DFT results

Calculations on tetragonal TiNb2Ge2 in P4/mbm with r2SCAN yield an enthalpy of formation of -0.62 eV/atom.
With LDA, we obtain for the (0001) surface of Ca4Pt2Pd in R-3m (7.9 Å film) a computed band gap of 0.00 eV.
Calculations on the (101) surface plane of tetragonal PdAg4Zn5 in P4/mmm (6.0 Å film) with PBEsol yield an E_vac − E_F of 4.20 eV.
Calculations on a Cl dopant on an O site (next to 1 Mg and 2 Ni) in monoclinic Mg2Ni3O8 in C2/m (1 in 16) with HSE06 yield a computed occupied-unoccupied gap of 0.021 eV, a net spin magnetisation per cell of 1 μB and a largest on-site spin moment of 0.641 μB.
Calculations on Bi substituting for Si in Nb3Si2 in P4/mbm (1 in 12) with HISS yield a mean density of states in a window of roughly ±0.4 eV centred on E_F of 0.416 states/eV per atom.
Calculations on the (10-11) surface of YAlSi2 in P-3m1 (13.5 Å film) with MACE-MPA-0 (machine-learned potential) yield a surface formation energy of 1.36 J m-2.
With PBEsol, we obtain for tetragonal Y2SnS in I41/amd a Θ_D (elastic) of 302.8 K.
Calculations on a neutral Ge antisite on the Mn site in tetragonal CaCoMnGe2 in I-4m2 (25-atom cell) with HSE06 yield a mean density of states in a window of roughly ±0.4 eV centred on E_F of 0.246 states/eV per atom, a spin polarization near the Fermi level of -3.43 %, a net spin magnetisation per cell of 24.85 μB and a largest on-site spin moment of 3.939 μB.